r2SCAN meta-GGA predicts that Rb2Cu3V2S8 [C2] has a calculated density of 3.27 g/cm^3, a decomposition energy (negative if stable) of 39 meV atom⁻¹, an E_coh of 4.03 eV per atom and a Fermi-level density of states of 0.52 per eV per atom.